Calculated properties

Formula, Symmetry, Method, Remark, Formation energy [eV/atom]
MgPt2, Pnma, HSE06, -, -0.77
CdTiCl6 (cadmium titanium chloride), #148, r2SCAN, -, -1.58
HfZr3Pb2As2, P3m1, optB88-vdW, doubtful: it includes the strain energy of another functional's geometry, -0.58
Ni3ZnAl2 intermetallic, #123, PET-OMat-S (machine-learned potential), -, -0.52
KVWO6, Ima2, PBE+U, -, -2.31
Cu8Al3 intermetallic, #12, TM, doubtful: it includes the strain energy of another functional's geometry, -0.19
In6S2Te7, C2/m, SG4, doubtful: it includes the strain energy of another functional's geometry, -0.25
PbCdTe2 (lead cadmium telluride), #38, PET-OMAD-S (machine-learned potential), doubtful: it includes the strain energy of another functional's geometry, -0.21
Sr2MnNbO6, I4/m, r2SCAN, -, -3.02
In5GaSb5As, P3m1, PBEsol, -, -0.08
ZrCu6Al, P4/mmm, LDA, doubtful: it includes the strain energy of another functional's geometry, -0.03
HgSnS (mercury tin sulfide), #156, LDA, -, -0.28
CaMg3La2Pt4 intermetallic, #21, SCAN, doubtful: it includes the strain energy of another functional's geometry, -1.04
MnRh2Pb4 intermetallic, #123, MACE-MPA-0 (machine-learned potential), not the ground state, 0.10
ZrSnPt2Se8 (zirconium tin platinum selenide), #12, PET-OMat-S (machine-learned potential), doubtful: it includes the strain energy of another functional's geometry, -0.60
La3YAu4Sn4 intermetallic, #12, PET-OMat-S (machine-learned potential), -, -0.83